crystal & case & theory & remark & result \\
\hline
a-Ga-Zn-O (cation ratio Ga:Zn = 1:5) & Zn atom (neighbours O at 1.94, 1.95, 1.98 and 2.00 Å; nearest metal Zn at 2.70 Å; 4.2 Å from the defect) at an O vacancy (charge +1; the missing O was bonded to 2 Ga and 1 Zn; nearest metals Ga at 1.4 Å, Ga at 1.7 Å, Zn at 2.6 Å, Zn at 3.1 Å and Zn at 3.2 Å) & HSE06 on r2SCAN geometries & a learned potential made the glass; the structure isn't a minimum in HSE06; this form is never the stable one in HSE06 & integrated s spin density within the atom's PAW sphere 0.002 electrons; α minus β p-electron population in the atom's PAW sphere 0.005 electrons; d-projected spin population within the atomic PAW sphere 0.004 electrons \\
the gas-phase insertion SiCl4 + SiF2 → SiCl3SiClF2 & - & ωB97M-V//ωB97X-D3(BJ) & - & H(products) − H(reactants) at 298 K -116.3 kJ mol⁻¹; ΔGr at 1 bar and 100 °C -60.0 kJ mol⁻¹; ΔGr at 1 bar and 200 °C -44.0 kJ mol⁻¹; ΔGr at 1 bar and 300 °C -28.0 kJ mol⁻¹; ΔGr at 1 bar and 400 °C -12.0 kJ mol⁻¹ \\